1. P at the Σ9 symmetric tilt GB in bcc Mo with boundary plane (221) and tilt axis [1-10], Mo-site substitution, solute areal density 3.36 nm⁻²: r2SCAN nearest-neighbour P–Mo spacing (minimum) 2.34 Å, net Bader charge of the P solute atom -1.12 e, dilation normal to the GB plane relative to the clean GB -0.19 Å